According to DFT-PBEsol, Sr5CaGe2O2 (I4/mmm) (remark: doubtful: the cell and its end members may not have kept one structure) has an energy of mixing from Ca3GeO and Sr3GeO in the Pm-3m structure of 10.26 meV/atom.